Simulation summary

Zr5Ge4 (P4_12_12), (201)-oriented surface by r2SCAN meta-GGA -> surface energy σ 1.81 J m-2
Sc5SbS4 (Immm) by r2SCAN+rVV10 -> K_0 97 GPa